DFT (r2SCAN) predicts that ZnO [P63mc] (wurtzite structure, under a constant hydrostatic pressure of 8 GPa, in tension along [2-1-10], other stresses relaxed, stress and strain counted from the hydrostatic state) has a Zn-O bond length (most elongated bond of this type) under a tensile strain of 0% of 1.942 Å, a Zn-O bond length (most elongated bond of this type) under a tensile strain of 1% of 1.944 Å, a Zn-O bond length (most elongated bond of this type) under a tensile strain of 2.5% of 1.947 Å, a Zn-O bond length (most elongated bond of this type) under a tensile strain of 5% of 1.953 Å, a Zn-O bond length (most elongated bond of this type) under a tensile strain of 7.5% of 1.959 Å and a Zn-O bond length (most elongated bond of this type) under a tensile strain of 10% of 1.966 Å.